Simulation summary

bare amorphous InGaZnO4, surface Ga atom (bonded to 4 O, and to N of the adsorbate; 2.0 Å below the adsorbate-free surface's top heavy atom) beside intact adsorbed Hf(NMe2)4, coverage 0.86 per nm² by HSE06 ΔSCF on r2SCAN+rVV10 geometries (remark: its lab check passed, but had no case like this; one small patch, and a learned potential made the glass; partly dissociated, with a bond stretched by over 18%; its calibration, in a metal, may not carry over) => Ga 2p3/2 core-level binding energy (CLBE, from the surface's pre-adsorption vacuum level, aligned to one measured peak) 1123.22 eV